Formula	Space group	Case	Theory	Volume [Å³/atom]
NbO5W	#107	at 6 GPa	PET-OMat-S (machine-learned potential)	18.2
O8Ta3W	#47	-	DFT-PBE	11.9